{"formula": "orthorhombic MoPtNi2", "sg": "Pnma, no. 62", "case": "Pt-site Au (Au_Pt), 1-in-8 replacement", "xc": "HSE12s", "density of states within about 0.4 eV of the Fermi energy [states/eV per atom]": 0.520}
{"formula": "orthorhombic Ni3Ge", "sg": "Pmmn, no. 59", "case": "(001) slab, 8.6 Å thick film", "xc": "DFT-LDA", "density of states within about 0.2 eV of the Fermi energy [states/eV per atom]": 1.004}
{"formula": "orthorhombic BaSrAu2AsP", "sg": "C2221, no. 20", "xc": "HSE", "density of states within about 0.4 eV of the Fermi energy [states/eV per atom]": 0.121, "BaSrAu2P2–BaSrAu2As2 mixing energy (I-4m2 endmembers as reference) [meV per atom]": 2.722}
{"formula": "tetragonal Zr5MoRh4", "sg": "P4/mmm, no. 123", "xc": "GGA-PBEsol", "bulk modulus K [GPa]": 177}
{"formula": "tetragonal TbIrSi3", "sg": "I4mm, no. 107", "case": "Si-site Al (Al_Si) (5-fold site), 1-in-15 replacement", "xc": "GGA-PBEsol", "cell parameter a [angstrom]": 4.157, "c-axis length [angstrom]": 9.780, "average of the 5 shortest interatomic distances from the doping site [angstrom]": 2.566, "relative change in volume per atom [%]": 0.754}
{"formula": "Pb4CdSe2Te3", "sg": "Cm", "xc": "r²SCAN", "average bond length from Se to its 5 closest atoms [angstrom]": 3.059}
{"formula": "tetragonal VNi2Ga", "sg": "I4/mmm, no. 139", "case": "(100) slab, 7.8 Å thick film", "xc": "DFT-LDA", "WF [eV]": 4.84}
{"formula": "DyAgTe2", "sg": "P-421m", "case": "(001) surface, 4.7 Å film", "xc": "GGA-PBEsol", "net magnetic moment μ [Bohr magnetons per atom]": 1.25}
{"formula": "monoclinic silver metaborate", "sg": "C2/c, no. 15", "case": "(001) slab, 9.5 Å thick film", "xc": "HSE", "calculated minimum direct band gap [eV]": 3.563}
{"formula": "orthorhombic Sc6MnGa5", "sg": "Immm, no. 71", "case": "(001) slab, 20.8 Å thick film", "xc": "HSE", "WF [eV]": 4.02}
{"formula": "hexagonal Hf2PdP2", "sg": "P63/mmc, no. 194", "case": "(10-10) slab, 13.5 Å thick film", "xc": "GGA-PBEsol", "WF [eV]": 3.85}
{"formula": "tetragonal BaCa3Mg4P4H4", "sg": "I4mm, no. 107", "xc": "PET-OMat-S (machine-learned potential)", "Hill shear modulus [GPa]": 26.69, "Young's modulus E in the Hill approximation [GPa]": 66.35, "maximum zone-centre vibrational frequency of the computational cell [cm⁻¹]": 990.6, "BaMgPH–CaMgPH mixing energy (P4/nmm endmembers as reference) [meV per atom]": 12.80, "Poisson's ratio (Voigt–Reuss–Hill average)": 0.243, "longitudinal wave speed c_L in a polycrystal [km s⁻¹]": 5.437}